{"compound": "MnFeAl", "space_group": "P4/mmm", "method": "r²SCAN", "magnetic moment per atom [μ_B/atom]": 1.90}
{"compound": "Zn₃O₂Se", "space_group": "Cc, no. 9", "method": "r²SCAN+rVV10", "magnetic moment per atom [μ_B/atom]": 0.00}
{"compound": "RhOSe", "space_group": "F4̄3m, no. 216", "method": "r²SCAN+rVV10", "magnetic moment per atom [μ_B/atom]": 0.00}
{"compound": "RhC₂O₅", "space_group": "P3, no. 143", "method": "r²SCAN+rVV10", "magnetic moment per atom [μ_B/atom]": 0.00}
{"compound": "lithium calcium copper sulfide Li₃CaCuS₃", "space_group": "R3m, no. 160", "method": "r²SCAN", "magnetic moment per atom [μ_B/atom]": 0.00}
{"compound": "In3WN5", "space_group": "Pnma", "method": "r²SCAN", "magnetic moment per atom [μ_B/atom]": 0.00}
{"compound": "MgFeRuSi", "space_group": "F-43m", "method": "r²SCAN", "magnetic moment per atom [μ_B/atom]": 0.00}
{"compound": "lanthanum palladium silicide LaPd₆Si₃", "space_group": "P2₁/c, no. 14", "method": "r²SCAN", "magnetic moment per atom [μ_B/atom]": 0.00}
{"compound": "nickel indium germanide NiInGe", "space_group": "P2₁/m, no. 11", "method": "r²SCAN", "magnetic moment per atom [μ_B/atom]": 0.00}
{"compound": "magnesium vanadium oxide Mg₄V₃O₇", "space_group": "R3̄, no. 148", "method": "HSE", "magnetic moment per atom [μ_B/atom]": 0.00}
{"compound": "VTi₄Mg₂LiN₈", "space_group": "P4̄m2, no. 115", "method": "GGA-PBEsol", "remark": "the magnetic order is undecided", "magnetic moment per atom [μ_B/atom]": 0.00}
{"compound": "tin molybdenum oxide Sn₃MoO₆", "space_group": "P2₁, no. 4", "method": "r²SCAN+rVV10", "magnetic moment per atom [μ_B/atom]": 0.00}
{"compound": "copper indium zirconium telluride CuInZrTe₄", "space_group": "Cmcm, no. 63", "method": "r²SCAN+rVV10", "magnetic moment per atom [μ_B/atom]": 0.00}
{"compound": "InFeTeO₆", "space_group": "P4̄2₁m, no. 113", "method": "r²SCAN", "magnetic moment per atom [μ_B/atom]": 0.00}
{"compound": "cobalt nickel boride CoNiB", "space_group": "Fmmm, no. 69", "method": "r²SCAN", "magnetic moment per atom [μ_B/atom]": 0.00}
{"compound": "Ni2Fe2O3(SeO3)2", "space_group": "P321", "method": "r²SCAN+U+rVV10", "magnetic moment per atom [μ_B/atom]": 0.00}
{"compound": "NiSbO₅P", "space_group": "P2₁/c, no. 14", "method": "r²SCAN+U+rVV10", "magnetic moment per atom [μ_B/atom]": 0.00}
{"compound": "Mo₂PdCu intermetallic", "space_group": "I4/mmm, no. 139", "method": "r²SCAN", "magnetic moment per atom [μ_B/atom]": 0.00}
{"compound": "cesium antimonide CsSb", "space_group": "P2₁2₁2₁, no. 19", "method": "r²SCAN+rVV10", "magnetic moment per atom [μ_B/atom]": 0.00}
{"compound": "Ag5S3", "space_group": "P21/m", "method": "r²SCAN+rVV10", "magnetic moment per atom [μ_B/atom]": 0.00}
{"compound": "Hf₂VAu intermetallic", "space_group": "P4/nmm, no. 129", "method": "r²SCAN", "magnetic moment per atom [μ_B/atom]": 0.05}
{"compound": "nickel palladium selenide Ni₃Pd₅Se", "space_group": "Amm2, no. 38", "method": "r²SCAN", "remark": "the magnetic order is undecided", "magnetic moment per atom [μ_B/atom]": 0.00}
{"compound": "TiTaMn₆ intermetallic", "space_group": "Fm3̄m, no. 225", "method": "r²SCAN", "magnetic moment per atom [μ_B/atom]": 2.09}
{"compound": "lanthanum tantalum niobium nitride LaTa₂NbN₆", "space_group": "P2₁/c, no. 14", "method": "r²SCAN", "magnetic moment per atom [μ_B/atom]": 0.00}
{"compound": "Co₂GeTe₅", "space_group": "Pnma, no. 62", "method": "r²SCAN+rVV10", "magnetic moment per atom [μ_B/atom]": 0.00}
{"compound": "Y2TaTe5", "space_group": "P-1", "method": "r²SCAN+rVV10", "remark": "the magnetic order is undecided", "magnetic moment per atom [μ_B/atom]": 0.04}
{"compound": "TcClF₃", "space_group": "P2₁/c, no. 14", "method": "r²SCAN+rVV10", "magnetic moment per atom [μ_B/atom]": 0.00}
{"compound": "AgTh₂NaSb₂O₂", "space_group": "P4̄m2, no. 115", "method": "r²SCAN", "magnetic moment per atom [μ_B/atom]": 0.00}
{"compound": "Fe3TaSe5", "space_group": "Pc", "method": "r²SCAN+rVV10", "magnetic moment per atom [μ_B/atom]": 0.00}
{"compound": "potassium titanium sulfide KTiS₂", "space_group": "R3̄m, no. 166", "method": "HSE", "magnetic moment per atom [μ_B/atom]": 0.00}
{"compound": "Ga2TiO4Se", "space_group": "C2/m", "method": "r²SCAN+U+rVV10", "magnetic moment per atom [μ_B/atom]": 0.00}
{"compound": "Mn₂O₅As", "space_group": "C2/c, no. 15", "method": "r²SCAN", "magnetic moment per atom [μ_B/atom]": 0.00}